Computed values

1. MgBa4Ge2N6 (Fddd, No. 70): HSE06 hybrid DFT electronic part of the relative permittivity (ε_el) 5.25, index of refraction 2.29, birefringence δ 0.096, reflectance in the transparent region below the gap 0.154, electronic polarizability volume 33.7 Å³ per formula unit
2. Sn3PbTe4 (Pm-3m, No. 221), holes: r2SCAN+SOC (remark: The undoped crystal's own electrons and holes change the coefficient by 10 μV/K or more up to 10¹⁹ per cm³ at 300 K, up to 10¹⁹ at 600 K and up to 10²⁰ at 900 K, and the second set's often at heavier doping and lower temperature too. Those values hang on the overlap, and on giving electrons and holes the same relaxation time. r2SCAN can close a real gap. HSE06 gives these bands no gap) thermoelectric power (TEP) at room temperature with doping of 1e+18 per cubic centimetre 5 μV K⁻¹, thermoelectric power (TEP) at room temperature with doping of 1e+19 per cubic centimetre 50 μV K⁻¹, thermoelectric power (TEP) at room temperature with doping of 1e+20 per cubic centimetre 81 μV K⁻¹, thermoelectric power (TEP) at room temperature with doping of 1e+21 per cubic centimetre 36 μV K⁻¹
3. CdCl2-type NiCl2 (R-3m), at 600 K: r2SCAN+U+rVV10 median group velocity of heat-carrying phonons along the direction of highest thermal conductivity 2.5 km s⁻¹, median lifetime of phonons carrying heat along the best-conducting direction 2.8 ps
4. GeO2 (I-42d, No. 122), 600 K: r2SCAN meta-GGA median MFP of heat-carrying phonons 7.5 nm, median group velocity of heat-carrying phonons 2.9 km s⁻¹, thermal-conductivity-weighted median phonon lifetime 2.7 ps
5. RbSb2 (C2/m), at 600 K: r2SCAN+rVV10 phononic part of the thermal conductivity 0.42 W/m·K, lattice contribution to thermal conductivity in the isotopically pure limit 0.42 W/m·K, lattice thermal conductivity including grain-boundary scattering (100 nm grains) 0.38 W/m·K, thermal diffusivity α (lattice only) 0.41 mm²/s, ρc_v 1.03 MJ/(m³ K), heat-capacity-weighted anharmonic phonon linewidth as a percentage of frequency 6.9
6. CuGaSe2 (P3m1), electrons: r2SCAN+SOC (remark: The undoped crystal's own electrons and holes change the coefficient by 10 μV/K or more up to 10²⁰ per cm³ at 300 K, up to 10²⁰ at 600 K and up to 10²¹ at 900 K, and the second set's often at heavier doping and lower temperature too. Those values hang on the overlap, and on giving electrons and holes the same relaxation time. r2SCAN can close a real gap. HSE06 gives these bands no gap) maximum PF/τ at room temperature 6.5 ×10¹⁰ W/(m K² s), maximum PF/τ at 600 K 23 ×10¹⁰ W/(m K² s), maximum PF/τ at 900 K 46 ×10¹⁰ W/(m K² s)
7. half-Heusler PdScSb: HSE06+SOC intrinsic S at room temperature 207 μV K⁻¹, intrinsic S at 600 K 84 μV K⁻¹, intrinsic S at 900 K 50 μV K⁻¹
8. Rb2Cd2(SO4)3 (P213): r2SCAN meta-GGA mean phonon frequency ⟨ω⟩ for Rb atoms 71 cm-1, mean phonon frequency ⟨ω⟩ for Cd atoms 123 cm-1, mean phonon frequency ⟨ω⟩ for S atoms 683 cm-1, mean phonon frequency ⟨ω⟩ for O atoms 485 cm-1
9. Ru2MgO8 (P1, No. 1): r2SCAN+rVV10 mean phonon frequency ⟨ω⟩ for Mg atoms 300 cm-1, mean phonon frequency ⟨ω⟩ for Ru atoms 258 cm-1, mean phonon frequency ⟨ω⟩ for O atoms 415 cm-1
10. SnSrSe2 (Cm, No. 8): HSE06+SOC undoped electrical conductivity over relaxation time along the best-conducting direction at room temperature 1.4e-05 ×10¹⁸ per Ω m s, undoped electrical conductivity over relaxation time along the best-conducting direction at 600 K 0.015 ×10¹⁸ per Ω m s, undoped electrical conductivity over relaxation time along the best-conducting direction at 900 K 0.20 ×10¹⁸ per Ω m s, electrical conductivity divided by relaxation time (undoped, second-best conducting axis, 300 K) 6.8e-06 ×10¹⁸ per Ω m s, electrical conductivity divided by relaxation time (undoped, second-best conducting axis, 600 K) 0.0075 ×10¹⁸ per Ω m s, electrical conductivity divided by relaxation time (undoped, second-best conducting axis, 900 K) 0.10 ×10¹⁸ per Ω m s
11. Sr2InTaO6 (P21/c): r2SCAN meta-GGA wavenumber of the highest-lying longitudinal polar phonon 726 cm-1
12. Cu2SrSiSe4 (I222, No. 23): r2SCAN meta-GGA (remark: has imaginary modes; without LO-TO splitting) top zone-centre optical mode 409 cm-1